Calculated properties

We ran r²SCAN on BiGe2InTe5 (Cm, monoclinic) and found that its cell volume per atom is 33.1 A^3/atom.

When Cu2MgSiTe4 (I-4) is calculated with PBEsol, the cell volume per atom is 27.2 A^3/atom.

When ordered PbSe0.8Te0.2 (C2/m, monoclinic) (under uniaxial strain of +1.5% in the [001] direction) is calculated with LDA, the cell volume per atom is 28.1 A^3/atom.

When C2Nb3P2Ti (P3m1, trigonal) is calculated with HSE06, the cell volume per atom is 13.1 A^3/atom.

We ran HISS on CdMgSe2TeZn (Cm, monoclinic) and found that its cell volume per atom is 27.8 A^3/atom.

We ran LDA on Cd2S4Si (I-42m, tetragonal) (under uniaxial strain of +3% in the [100] direction) and found that its cell volume per atom is 23.3 A^3/atom.

When BrCs2F5KMo (I4mm, tetragonal) is calculated with CHGNet 0.3.0+D3(BJ) (machine-learned potential), the cell volume per atom is 23.4 A^3/atom.

When TaNb3AsBi3 (Pmm2) (-1.2% uniaxial strain along [010]) is calculated with HISS, the cell volume per atom is 21.0 A^3/atom.